[r2SCAN meta-GGA] Li7In (P-1): bulk modulus = 19 GPa
[SevenNet-0 (machine-learned potential)] Ga2AlNAs2 (P3m1): bulk modulus = 67 GPa
[GFN1-xTB (tight binding)] Ga6NP4As (P3m1): bulk modulus = 69 GPa
[DFT (PBEsol)] HfTi2Cu (P4/mmm): bulk modulus = 125 GPa
[DFT (PBEsol)] CaAgSn2 (P4/nmm): bulk modulus = 51 GPa
[HSE06 hybrid DFT] SrCuPb (P63/mmc) (remark: doubtful: it relaxed to a cell whose proportions differ from the given one's by over 8%): bulk modulus = 40 GPa
[r2SCAN meta-GGA] Ta2MnPt9 (P4/mmm), keeping the Zr2MnPt9 lattice: bulk modulus = 224 GPa
[SevenNet-0 (machine-learned potential)] Mg2HfAsO6 (R3): bulk modulus = 91 GPa
[DFT (PBEsol)] Mg2Hg2ZnSe5 (Imm2), keeping the Mg2Cd2ZnSe5 lattice: bulk modulus = 55 GPa
[PET-MAD-S 1.6 (machine-learned potential)] MgGaBSe2STe (P1): bulk modulus = 45 GPa
[PET-OMat-S (machine-learned potential)] SiSn (P63mc): bulk modulus = 52 GPa
[PET-OMat-S (machine-learned potential)] Nb4Mo (I4/m): bulk modulus = 184 GPa
[DFT (PBEsol)] KVBr6 (F-43m): bulk modulus = 11 GPa
[PET-OMat-S (machine-learned potential)] BaAg4Sn (F-43m): bulk modulus = 53 GPa
[DFT (PBEsol)] ZrPo (P6_3/mmc): bulk modulus = 87 GPa
[MACE-MPA-0 (machine-learned potential)] Ag5Pt2 (I4/mmm), keeping the Ag5Cu2 lattice: bulk modulus = 153 GPa